We ran r2SCAN+rVV10 on BiBa2BrCl6 [Imm2] and found that its lowest optical phonon frequency is 23 cm-1 and its maximum phonon frequency ω_max is 248 cm-1.

We ran r2SCAN+rVV10 on sodium tetrafluoroaluminate (NaAlF4) [Cmcm] and found that its lowest optical phonon frequency is -22 cm-1 and its maximum phonon frequency ω_max at Γ (with NAC) is 760 cm-1.

We ran r²SCAN on AcBO3 [Pnma] and found that its lowest optical phonon frequency is 81 cm-1, its ω_min of the polar optical modes is 144 cm-1 and its negative-permittivity bandwidth in the 30–330 cm⁻¹ range is 87 cm-1.

When WOBr3 [Immm] is calculated with r2SCAN+rVV10, the lowest optical phonon frequency is 14 cm-1 and the maximum phonon frequency ω_max at Γ (with NAC) is 755 cm-1.

When hexagonal antiperovskite BiBa3N is calculated with r2SCAN+rVV10, the lowest optical phonon frequency is 35 cm-1, the maximum phonon frequency ω_max at Γ (with NAC) is 447 cm-1 and the total bandwidth of hyperbolic dispersion is 221 cm-1.

When molybdenum diselenide (MoSe2) [P31m] is calculated with r2SCAN+rVV10, the lowest optical phonon frequency is -72 cm-1 and the maximum phonon frequency ω_max at Γ (with NAC) is 341 cm-1.

We ran r2SCAN+rVV10 on TlNbI6 [R-3] and found that its lowest optical phonon frequency is 22 cm-1 and its maximum phonon frequency ω_max at Γ (with NAC) is 204 cm-1.

When hexagonal antiperovskite Ba3SbN is calculated with r2SCAN+rVV10, the lowest optical phonon frequency is 34 cm-1, the maximum phonon frequency ω_max at Γ (with NAC) is 453 cm-1 and the total bandwidth of hyperbolic dispersion is 232 cm-1.

When Zr2O7C4 [Cmmm] is calculated with r2SCAN+rVV10, the lowest optical phonon frequency is 24 cm-1, the maximum phonon frequency ω_max at Γ (with NAC) is 1833 cm-1, the total bandwidth of hyperbolic dispersion is 670 cm-1 and the ω_min of the polar optical modes is 139 cm-1.

When LiICl4 [C2/c] is calculated with r2SCAN+D4, the lowest optical phonon frequency is -71 cm-1 and the maximum phonon frequency ω_max at Γ (with NAC) is 388 cm-1.

When the mercury cadmium oxide HgCdO2 [C2/m] is calculated with r2SCAN+D4, the lowest optical phonon frequency is 76 cm-1, the maximum phonon frequency ω_max at Γ (with NAC) is 690 cm-1, the total bandwidth of hyperbolic dispersion is 224 cm-1 and the ω_min of the polar optical modes is 76 cm-1.

We ran r2SCAN+rVV10 on the thallium neodymium selenide TlNdSe2 [R-3m] and found that its lowest optical phonon frequency is 45 cm-1, its ω_min of the polar optical modes is 45 cm-1 and its negative-permittivity bandwidth in the 30–330 cm⁻¹ range is 29 cm-1.

We ran r2SCAN+rVV10 on Sr2S3O11 [P1] and found that its lowest optical phonon frequency is 58 cm-1, its maximum phonon frequency ω_max at Γ (with NAC) is 1330 cm-1, its total bandwidth of hyperbolic dispersion is 432 cm-1 and its ω_min of the polar optical modes is 86 cm-1.

When the rubidium gallium aluminum telluride RbGaAl2Te5 [Cm] is calculated with r2SCAN+rVV10, the lowest optical phonon frequency is 36 cm-1, the maximum phonon frequency ω_max at Γ (with NAC) is 380 cm-1 and the in-phase vibration frequency of Rb and its periodic replicas is 51 cm-1.

We ran r2SCAN+rVV10 on PbSeO3 [P21/m] and found that its lowest optical phonon frequency is 55 cm-1, its maximum phonon frequency ω_max at Γ (with NAC) is 810 cm-1, its total bandwidth of hyperbolic dispersion is 405 cm-1 and its ω_min of the polar optical modes is 64 cm-1.

When HgBiSbS4 [Cm] is calculated with r2SCAN+rVV10, the lowest optical phonon frequency is -15 cm-1 and the maximum phonon frequency ω_max at Γ (with NAC) is 365 cm-1.

We ran r2SCAN+rVV10 on KSbSe2 [C2/c] and found that its lowest optical phonon frequency is 41 cm-1 and its maximum phonon frequency ω_max at Γ (with NAC) is 229 cm-1.

We ran r2SCAN+rVV10 on the cesium copper cadmium sulfide CsCuCdS2 [I-4m2] and found that its lowest optical phonon frequency is 30 cm-1, its maximum phonon frequency ω_max at Γ (with NAC) is 295 cm-1 and its in-phase vibration frequency of Cu and its periodic replicas is 59 cm-1.

We ran r2SCAN+rVV10 on Y2SiO4CN2 [P-1] and found that its lowest optical phonon frequency is 92 cm-1, its maximum phonon frequency ω_max at Γ (with NAC) is 2162 cm-1, its total bandwidth of hyperbolic dispersion is 567 cm-1 and its ω_min of the polar optical modes is 109 cm-1.

When the rubidium copper rhodium bromide Rb2CuRhBr6 [I4] is calculated with r2SCAN+rVV10, the lowest optical phonon frequency is 49 cm-1, the maximum phonon frequency ω_max at Γ (with NAC) is 235 cm-1 and the in-phase vibration frequency of Cu and its periodic replicas is 101 cm-1.

We ran r2SCAN+rVV10 on the rubidium indium telluride RbInTe2 [I4/mcm] and found that its lowest optical phonon frequency is 49 cm-1, its maximum phonon frequency ω_max at Γ (with NAC) is 188 cm-1 and its in-phase vibration frequency of Rb and its periodic replicas is 75 cm-1.

When SbCl5 [P63/mmc] is calculated with r2SCAN+D4, the lowest optical phonon frequency is -13 cm-1 and the maximum phonon frequency ω_max at Γ (with NAC) is 401 cm-1.

We ran r2SCAN+D4 on BiLi3Se2Br2 [P3m1] and found that its lowest optical phonon frequency is 21 cm-1, its maximum phonon frequency ω_max at Γ (with NAC) is 398 cm-1, its total bandwidth of hyperbolic dispersion is 114 cm-1 and its ω_min of the polar optical modes is 21 cm-1.

When cubic cesium tin bromide is calculated with r2SCAN+rVV10, the lowest optical phonon frequency is 28 cm-1, the maximum phonon frequency ω_max at Γ (with NAC) is 162 cm-1 and the in-phase vibration frequency of Cs and its periodic replicas is 28 cm-1.